DFT results

orthorhombic NbNiB (space group Cmcm) / r2SCAN / main component Vzz of the EFG tensor at Nb: -2.32 ×10²¹ V/m² / EFG asymmetry (Nb): 0.02 / absolute value of eQV_zz/h at the niobium nucleus: 17.9 MHz / Nb NQR frequency ν_NQR (highest line): 2.99 MHz / main component Vzz of the EFG tensor at Ni: 2.38 ×10²¹ V/m² / EFG asymmetry (Ni): 0.03
hexagonal Sc10In3Bi3 (space group P-62m) / r2SCAN / net spin magnetisation including spin-orbit coupling: 1.38 μB per formula unit
rhombohedral K4Pu3SbS8 (space group R-3m), 121Sb Mössbauer spectrum / r²SCAN+rVV10 / Sb IS vs. InSb: -8.78 mm/s / signed quadrupole coupling constant (QCC) of Sb: 1.74 mm/s / main component Vzz of the EFG tensor at Sb: -3.97 ×10²¹ V/m² / EFG asymmetry (Sb): 0.00
orthorhombic La3InSe6 (space group Cmc21) / HSE06 / theoretical band gap: 2.5 eV
Ni4AlSi3 (space group R3) / r2SCAN / N(EF): 0.24 per eV per atom
orthorhombic BaInSn2 (space group Pnma) / r2SCAN / Ba 5d projected DOS at the Fermi level (states/eV per Ba atom): 0.31 / In 5s projected DOS at the Fermi level (states/eV per In atom): 0.15 / In 5p projected DOS at the Fermi level (states/eV per In atom): 0.21 / Sn 5s projected DOS at the Fermi level (states/eV per Sn atom): 0.069 / Sn 5p projected DOS at the Fermi level (states/eV per Sn atom): 0.26
orthorhombic Y2FeSi4 (space group Amm2) / r2SCAN / (ρλ)_max (worst transport axis): 50.2 ×10⁻¹⁶ Ω m²
Zn3In2F8 (space group C2/m) / r²SCAN+rVV10 / E_hull: 62 meV per atom / crystal binding energy relative to isolated atoms: 3.68 eV/atom / ρ: 4.48 g/cm^3
orthorhombic Au2ZnAl2 (space group Pmmn) / r2SCAN / unscreened free-carrier plasma energy ħω_p: 7.05 eV / minimum Drude plasma frequency over polarization directions: 5.79 eV / lowest-energy plasmon: 13.86 eV / plasmonic figure of merit −ε′/ε″ at 633 nm: 0.30 / solar absorptance of an opaque sample: 31 % / T_lum (film thickness 10 nm): 24 %
monoclinic Na2CeScCl8 (space group P2/m) / r²SCAN+U / main component Vzz of the EFG tensor at Na: 0.62 ×10²¹ V/m² / EFG asymmetry (Na): 0.04 / absolute value of eQV_zz/h at the sodium nucleus: 1.56 MHz / Na NQR frequency ν_NQR (highest line): 0.778 MHz / main component Vzz of the EFG tensor at Sc: -2.98 ×10²¹ V/m² / EFG asymmetry (Sc): 0.23
trigonal Na2ZrBr6 (space group P-31m) / r²SCAN+rVV10 / effective mass of electrons in the (001) plane: 3.6 m₀ / effective mass of electrons along the crystallographic c axis: 9.9 m₀
orthorhombic Ti2Pd5Pt (space group Pbam) / r2SCAN / CIELAB lightness L*: 86 / CIELAB a*: -2 / b* (CIELAB color): 8 / CIELAB chroma: 8
monoclinic Pt2CuSi4 (space group Cc) / r2SCAN / ΔHf: -0.3 eV/atom
SrI2·6H2O (space group P321) / r²SCAN+rVV10 / shortest O–H bond length: 0.97 Å / shortest Sr–O bond length: 2.54 Å / shortest H–I bond length: 2.60 Å
monoclinic Rb4AuBr7 (space group C2/m) / r²SCAN+rVV10 / hyperbolic window width: 2.04 eV / average interband ε₂ between 800 and 2500 nm: 0.09
Sc2CoAu (space group P4/mmm) / r2SCAN / Sc 3d PDOS per atom integrated over occupied states: 1.9 / occupied Sc 3d band center relative to the Fermi level: -1.96 eV / Co 3d PDOS per atom integrated over occupied states: 7.8 / occupied Co 3d band center relative to the Fermi level: -2.02 eV / Au 5d PDOS per atom integrated over occupied states: 9.6 / occupied Au 5d band center relative to the Fermi level: -5.24 eV
Ba2Pd3Ga (space group Cmcm) / r2SCAN / N(EF): 0.36 per eV per atom
rhombohedral BiAs (bismuth arsenide) (space group R3m) / r²SCAN+rVV10 / Bi 6s PDOS per atom integrated over occupied states: 1.9 / occupied Bi 6s band center relative to the Fermi level: -10.96 eV / Bi 6p PDOS per atom integrated over occupied states: 2.7 / occupied Bi 6p band center relative to the Fermi level: -3.58 eV / As 4s PDOS per atom integrated over occupied states: 1.8 / occupied As 4s band center relative to the Fermi level: -10.68 eV
orthorhombic RbKMnO4 (space group Pnma) / HSE06 / size of the largest magnetic moment inside any manganese atomic sphere: 0.81 Bohr magnetons
monoclinic K2EuP2S7 (space group C2) / r²SCAN+rVV10 / theoretical band gap: 0.0 eV
orthorhombic K2InCl3 (space group Pmmn) / r²SCAN+rVV10 / electron effective mass along [100]: 0.82 m₀ / effective mass of electrons along the crystallographic c axis: 1.3 m₀ / me*[010]: 7.7 m₀
cubic V6WCo (space group Pm-3) / r2SCAN / main component Vzz of the EFG tensor at V: 3.63 ×10²¹ V/m² / EFG asymmetry (V): 0.53 / absolute value of eQV_zz/h at the vanadium nucleus: 4.57 MHz / V NQR frequency ν_NQR (highest line): 0.950 MHz / main component Vzz of the EFG tensor at W: 0.00 ×10²¹ V/m² / main component Vzz of the EFG tensor at Co: 0.00 ×10²¹ V/m²
orthorhombic KLaUS4 (space group Imma) / r²SCAN+rVV10 / hole effective mass along the a axis: 1.3 m₀
rhombohedral ordered FrI0.5Br0.5 (space group R-3m) / r²SCAN+rVV10 / electron density-of-states effective mass: 0.33 m₀ / Nc at room temperature: 4.7e+18 cm⁻³ / energy difference between the first and second conduction bands: 2.04 eV / mh: 6.4 m₀ / m*_DOS,h: 12 m₀ / VB effective density of states at room temperature: 9.8e+20 cm⁻³